SrZnIn<sub>2</sub>Sn in I4mm, no. 107 by r2SCAN (remark: doubtful) => resistivity times mean free path, ρλ (mean over directions) 30.57 10⁻¹⁶ Ω m², resistivity times mean free path, ρλ (in the basal plane) 25.04 10⁻¹⁶ Ω m², resistivity times mean free path, ρλ (along c) 54.75 10⁻¹⁶ Ω m²
VAgZn2 in P4/mmm by PBEsol => resistivity times mean free path, ρλ (mean over directions) 11.02 10⁻¹⁶ Ω m², resistivity times mean free path, ρλ (in the basal plane) 10.11 10⁻¹⁶ Ω m², resistivity times mean free path, ρλ (along c) 13.42 10⁻¹⁶ Ω m², Poisson's ratio (Hill average) 0.337, longitudinal speed of sound in a polycrystal 4.890 km/s, transverse speed of sound in a polycrystal 2.425 km/s
RuZnGa2 in P4/mmm by r2SCAN (remark: doubtful: it relaxed to a cell whose proportions differ from the given one's by over 8%) => resistivity times mean free path, ρλ (mean over directions) 8.440 10⁻¹⁶ Ω m², resistivity times mean free path, ρλ (in the basal plane) 8.884 10⁻¹⁶ Ω m², resistivity times mean free path, ρλ (along c) 7.673 10⁻¹⁶ Ω m², Poisson's ratio (Hill average) 0.350, longitudinal speed of sound in a polycrystal 4.962 km/s, transverse speed of sound in a polycrystal 2.385 km/s
YPdGe2 in R-3m by PBEsol => resistivity times mean free path, ρλ (mean over directions) 15.91 10⁻¹⁶ Ω m², resistivity times mean free path, ρλ (in the basal plane) 16.80 10⁻¹⁶ Ω m², resistivity times mean free path, ρλ (along c) 14.37 10⁻¹⁶ Ω m², Poisson's ratio (Hill average) 0.344, longitudinal speed of sound in a polycrystal 4.530 km/s, transverse speed of sound in a polycrystal 2.206 km/s
Sc<sub>2</sub>SbS in R-3m, no. 166 by PBEsol => resistivity times mean free path, ρλ (mean over directions) 16.40 10⁻¹⁶ Ω m², resistivity times mean free path, ρλ (in the basal plane) 13.05 10⁻¹⁶ Ω m², resistivity times mean free path, ρλ (along c) 33.73 10⁻¹⁶ Ω m², Poisson's ratio (Hill average) 0.258, longitudinal speed of sound in a polycrystal 5.595 km/s, transverse speed of sound in a polycrystal 3.195 km/s
LaPdSn in P-6m2, no. 187 by PBEsol => resistivity times mean free path, ρλ (mean over directions) 21.11 10⁻¹⁶ Ω m², resistivity times mean free path, ρλ (in the basal plane) 36.76 10⁻¹⁶ Ω m², resistivity times mean free path, ρλ (along c) 11.40 10⁻¹⁶ Ω m², Poisson's ratio (Hill average) 0.350, longitudinal speed of sound in a polycrystal 3.746 km/s, transverse speed of sound in a polycrystal 1.801 km/s
CdZrNi<sub>2</sub> in P4/mmm, no. 123 by GAM => resistivity times mean free path, ρλ (mean over directions) 10.05 10⁻¹⁶ Ω m², resistivity times mean free path, ρλ (in the basal plane) 10.90 10⁻¹⁶ Ω m², resistivity times mean free path, ρλ (along c) 8.688 10⁻¹⁶ Ω m², Poisson's ratio (Hill average) 0.284, longitudinal speed of sound in a polycrystal 4.602 km/s, transverse speed of sound in a polycrystal 2.528 km/s
BaLa<sub>2</sub>Cu in P4mm, no. 99 by PBEsol => resistivity times mean free path, ρλ (mean over directions) 15.00 10⁻¹⁶ Ω m², resistivity times mean free path, ρλ (in the basal plane) 14.67 10⁻¹⁶ Ω m², resistivity times mean free path, ρλ (along c) 15.70 10⁻¹⁶ Ω m², Poisson's ratio (Hill average) 0.246, longitudinal speed of sound in a polycrystal 2.724 km/s, transverse speed of sound in a polycrystal 1.580 km/s
LaScS2 in P4/mmm by PBEsol => resistivity times mean free path, ρλ (mean over directions) 10.37 10⁻¹⁶ Ω m², resistivity times mean free path, ρλ (in the basal plane) 10.54 10⁻¹⁶ Ω m², resistivity times mean free path, ρλ (along c) 10.06 10⁻¹⁶ Ω m², Poisson's ratio (Hill average) 0.314, longitudinal speed of sound in a polycrystal 5.502 km/s, transverse speed of sound in a polycrystal 2.866 km/s
ordered RuNiGe<sub>0.5</sub>Si<sub>0.5</sub> in P4mm, no. 99, using the Pt<sub>2</sub>Ni<sub>2</sub>GeSi cell parameters by PBEsol => resistivity times mean free path, ρλ (mean over directions) 10.32 10⁻¹⁶ Ω m², resistivity times mean free path, ρλ (in the basal plane) 9.308 10⁻¹⁶ Ω m², resistivity times mean free path, ρλ (along c) 13.18 10⁻¹⁶ Ω m²
Zr<sub>2</sub>CAs in R3m, no. 160 by PBEsol => resistivity times mean free path, ρλ (mean over directions) 11.39 10⁻¹⁶ Ω m², resistivity times mean free path, ρλ (in the basal plane) 11.98 10⁻¹⁶ Ω m², resistivity times mean free path, ρλ (along c) 10.38 10⁻¹⁶ Ω m², Poisson's ratio (Hill average) 0.330, longitudinal speed of sound in a polycrystal 6.043 km/s, transverse speed of sound in a polycrystal 3.043 km/s
BaPtAl<sub>2</sub> in R3m, no. 160 by PBEsol => resistivity times mean free path, ρλ (mean over directions) 18.39 10⁻¹⁶ Ω m², resistivity times mean free path, ρλ (in the basal plane) 18.87 10⁻¹⁶ Ω m², resistivity times mean free path, ρλ (along c) 17.49 10⁻¹⁶ Ω m², Poisson's ratio (Hill average) 0.301, longitudinal speed of sound in a polycrystal 3.940 km/s, transverse speed of sound in a polycrystal 2.104 km/s
HfAgSn<sub>2</sub> in P4/mmm, no. 123 by PBEsol => resistivity times mean free path, ρλ (mean over directions) 12.42 10⁻¹⁶ Ω m², resistivity times mean free path, ρλ (in the basal plane) 12.04 10⁻¹⁶ Ω m², resistivity times mean free path, ρλ (along c) 13.26 10⁻¹⁶ Ω m², Poisson's ratio (Hill average) 0.394
BaSr2Zn in P4/mmm by PBEsol => resistivity times mean free path, ρλ (mean over directions) 18.20 10⁻¹⁶ Ω m², resistivity times mean free path, ρλ (in the basal plane) 18.44 10⁻¹⁶ Ω m², resistivity times mean free path, ρλ (along c) 17.75 10⁻¹⁶ Ω m², Poisson's ratio (Hill average) 0.223, longitudinal speed of sound in a polycrystal 2.776 km/s, transverse speed of sound in a polycrystal 1.658 km/s
HfAlC<sub>2</sub> in P4/mmm, no. 123 by PBEsol => resistivity times mean free path, ρλ (mean over directions) 7.946 10⁻¹⁶ Ω m², resistivity times mean free path, ρλ (in the basal plane) 10.17 10⁻¹⁶ Ω m², resistivity times mean free path, ρλ (along c) 5.527 10⁻¹⁶ Ω m², Poisson's ratio (Hill average) 0.268, longitudinal speed of sound in a polycrystal 6.508 km/s, transverse speed of sound in a polycrystal 3.662 km/s
Y2SbTe in P4/mmm by PBEsol => resistivity times mean free path, ρλ (mean over directions) 19.36 10⁻¹⁶ Ω m², resistivity times mean free path, ρλ (in the basal plane) 19.25 10⁻¹⁶ Ω m², resistivity times mean free path, ρλ (along c) 19.58 10⁻¹⁶ Ω m², Poisson's ratio (Hill average) 0.266, longitudinal speed of sound in a polycrystal 4.347 km/s, transverse speed of sound in a polycrystal 2.454 km/s
HfZn<sub>2</sub>Sb in I-4m2, no. 119 by PBEsol => resistivity times mean free path, ρλ (mean over directions) 16.44 10⁻¹⁶ Ω m², resistivity times mean free path, ρλ (in the basal plane) 14.53 10⁻¹⁶ Ω m², resistivity times mean free path, ρλ (along c) 22.30 10⁻¹⁶ Ω m², Poisson's ratio (Hill average) 0.250, longitudinal speed of sound in a polycrystal 4.376 km/s, transverse speed of sound in a polycrystal 2.525 km/s
MgPd2Cu in P4/mmm by PBEsol => resistivity times mean free path, ρλ (mean over directions) 16.15 10⁻¹⁶ Ω m², resistivity times mean free path, ρλ (in the basal plane) 14.66 10⁻¹⁶ Ω m², resistivity times mean free path, ρλ (along c) 20.27 10⁻¹⁶ Ω m², Poisson's ratio (Hill average) 0.322
Ir<sub>2</sub>Au in I4/mmm, no. 139 by PBEsol => resistivity times mean free path, ρλ (mean over directions) 6.593 10⁻¹⁶ Ω m², resistivity times mean free path, ρλ (in the basal plane) 6.439 10⁻¹⁶ Ω m², resistivity times mean free path, ρλ (along c) 6.923 10⁻¹⁶ Ω m², Poisson's ratio (Hill average) 0.330, longitudinal speed of sound in a polycrystal 4.411 km/s, transverse speed of sound in a polycrystal 2.224 km/s
Ni2CuIn in P4/mmm by vdW-DF3-opt2 => resistivity times mean free path, ρλ (mean over directions) 15.80 10⁻¹⁶ Ω m², resistivity times mean free path, ρλ (in the basal plane) 20.11 10⁻¹⁶ Ω m², resistivity times mean free path, ρλ (along c) 11.05 10⁻¹⁶ Ω m², Poisson's ratio (Hill average) 0.313, longitudinal speed of sound in a polycrystal 5.087 km/s, transverse speed of sound in a polycrystal 2.653 km/s
ScTiAuGa in P4mm, no. 99 by PBEsol => resistivity times mean free path, ρλ (mean over directions) 11.43 10⁻¹⁶ Ω m², resistivity times mean free path, ρλ (in the basal plane) 9.772 10⁻¹⁶ Ω m², resistivity times mean free path, ρλ (along c) 17.31 10⁻¹⁶ Ω m², Poisson's ratio (Hill average) 0.309, longitudinal speed of sound in a polycrystal 4.590 km/s, transverse speed of sound in a polycrystal 2.412 km/s
WCu<sub>3</sub> in Pm-3m, no. 221 by PBEsol (remark: doubtful) => resistivity times mean free path, ρλ (mean over directions) 7.175 10⁻¹⁶ Ω m²
Ti<sub>2</sub>NbZn in I4/mmm, no. 139 by PBEsol => resistivity times mean free path, ρλ (mean over directions) 9.376 10⁻¹⁶ Ω m², resistivity times mean free path, ρλ (in the basal plane) 9.605 10⁻¹⁶ Ω m², resistivity times mean free path, ρλ (along c) 8.948 10⁻¹⁶ Ω m², Poisson's ratio (Hill average) 0.337, longitudinal speed of sound in a polycrystal 5.517 km/s, transverse speed of sound in a polycrystal 2.736 km/s
MgWRh<sub>2</sub> in P4/mmm, no. 123 by PBEsol => resistivity times mean free path, ρλ (mean over directions) 7.618 10⁻¹⁶ Ω m², resistivity times mean free path, ρλ (in the basal plane) 8.007 10⁻¹⁶ Ω m², resistivity times mean free path, ρλ (along c) 6.944 10⁻¹⁶ Ω m², Poisson's ratio (Hill average) 0.264, longitudinal speed of sound in a polycrystal 5.180 km/s, transverse speed of sound in a polycrystal 2.935 km/s
Zr<sub>2</sub>VC<sub>2</sub>N in I4/mmm, no. 139, using the Zr<sub>2</sub>TaC<sub>2</sub>N cell parameters by r2SCAN => resistivity times mean free path, ρλ (mean over directions) 15.15 10⁻¹⁶ Ω m², resistivity times mean free path, ρλ (in the basal plane) 19.77 10⁻¹⁶ Ω m², resistivity times mean free path, ρλ (along c) 10.33 10⁻¹⁶ Ω m²
SrAg<sub>2</sub>Al in R3m, no. 160 by PBEsol => resistivity times mean free path, ρλ (mean over directions) 12.33 10⁻¹⁶ Ω m², resistivity times mean free path, ρλ (in the basal plane) 9.051 10⁻¹⁶ Ω m², resistivity times mean free path, ρλ (along c) 44.61 10⁻¹⁶ Ω m², Poisson's ratio (Hill average) 0.356, longitudinal speed of sound in a polycrystal 3.396 km/s, transverse speed of sound in a polycrystal 1.604 km/s
Zr<sub>2</sub>AuZn in P4/mmm, no. 123 by PBEsol => resistivity times mean free path, ρλ (mean over directions) 9.533 10⁻¹⁶ Ω m², resistivity times mean free path, ρλ (in the basal plane) 8.502 10⁻¹⁶ Ω m², resistivity times mean free path, ρλ (along c) 12.59 10⁻¹⁶ Ω m², Poisson's ratio (Hill average) 0.378
TiIr<sub>2</sub>Ga in P4/mmm, no. 123 by PBEsol => resistivity times mean free path, ρλ (mean over directions) 9.183 10⁻¹⁶ Ω m², resistivity times mean free path, ρλ (in the basal plane) 10.19 10⁻¹⁶ Ω m², resistivity times mean free path, ρλ (along c) 7.668 10⁻¹⁶ Ω m², Poisson's ratio (Hill average) 0.325, longitudinal speed of sound in a polycrystal 5.068 km/s, transverse speed of sound in a polycrystal 2.579 km/s
HfIr<sub>2</sub>Cu in I4/mmm, no. 139 by PBEsol => resistivity times mean free path, ρλ (mean over directions) 9.348 10⁻¹⁶ Ω m², resistivity times mean free path, ρλ (in the basal plane) 8.748 10⁻¹⁶ Ω m², resistivity times mean free path, ρλ (along c) 10.83 10⁻¹⁶ Ω m², Poisson's ratio (Hill average) 0.337, longitudinal speed of sound in a polycrystal 4.526 km/s, transverse speed of sound in a polycrystal 2.244 km/s
Y<sub>2</sub>Ga in I4/mmm, no. 139 by PBEsol => resistivity times mean free path, ρλ (mean over directions) 20.68 10⁻¹⁶ Ω m², resistivity times mean free path, ρλ (in the basal plane) 15.98 10⁻¹⁶ Ω m², resistivity times mean free path, ρλ (along c) 50.22 10⁻¹⁶ Ω m², Poisson's ratio (Hill average) 0.252, longitudinal speed of sound in a polycrystal 4.378 km/s, transverse speed of sound in a polycrystal 2.522 km/s
YPd<sub>2</sub>Ga in Fm-3m, no. 225 by PBEsol => resistivity times mean free path, ρλ (mean over directions) 10.20 10⁻¹⁶ Ω m²
RhPtAs in F-43m, no. 216 by PBEsol => resistivity times mean free path, ρλ (mean over directions) 13.42 10⁻¹⁶ Ω m²